compound  symmetry  method  formation energy [eV per atom]  experiment
PbPF<sub>7</sub>  P-1, #2  r2SCAN+rVV10  -2.82  -
InCl<sub>3</sub>  R-3, #148  r2SCAN+rVV10  -1.46  InCl3 (C2/m): formation enthalpy = -128.5 kcal/mol (298 K)
Cu<sub>2</sub>Pt<sub>4</sub>Mg<sub>2</sub>B  I4/mmm, #139  r²SCAN  -0.60  -
MgMn<sub>2</sub>B<sub>2</sub>O<sub>6</sub>  R3, #146  r2SCAN+U  -2.52  -